Within r2SCAN+rVV10, one Ar atom in amorphous hydrogenated silicon carbonitride (a-SiCN:H) containing 39 at.% hydrogen (Si₃₆N₂₂C₂₈H₅₄ model) (TS at the diffusion bottleneck of one supercell, ring containing 12 Si, 5 C and 7 N, centred 1.4 Å from the nearest atom of the undistorted network, closest approach Ar···H 2.29 Å) (remark: the glass is a bond-switching model) is found to have a Bader charge on Ar of -0.02 e, a largest atomic displacement u_max (glass atoms only) of 1.27 Å and a deformation energy of the glass of 0.92 eV.

One Ar atom captured by the Ru monovacancy in AlRu (Pm-3m) (Ar coordination: 8 Al + 6 Ru) was studied in r2SCAN meta-GGA, where its Bader charge on Ar equals -0.28 e and its Bader atomic volume of argon equals 15.6 Å³.

One Ar atom in amorphous organosilicate dielectric (SiCOH) with a CH₂ bridge fraction of 0.25 (model composition Si₃₂C₁₆O₄₈H₃₂) (TS at the diffusion bottleneck of one supercell, ring containing 10 Si, 3 C and 7 O, centred 1.68 Å from the nearest atom of the undistorted network, closest approach Ar···H 2.31 Å) was studied in r2SCAN+rVV10 (remark: the glass is a bond-switching model), where its Bader charge on Ar equals -0.01 e, its largest atomic displacement u_max (glass atoms only) equals 1.02 Å and its deformation energy of the glass equals 0.60 eV.

One Ar atom in a-ZrO₂ (TS geometry at one supercell's bottleneck, ringed by 5 Zr and 5 O atoms and centred 1.39 Å from the nearest atom of the empty host, with a closest Ar–O contact of 2.55 Å) was studied in r2SCAN+rVV10 (remark: a learned potential made the glass; bonds of the glass change; a lower path may be missing), where its Bader charge on Ar equals -0.05 e, its largest atomic displacement u_max (glass atoms only) equals 1.67 Å, its deformation energy of the glass equals 3.94 eV and its strain energy not recovered on removing the gas equals 0.16 eV.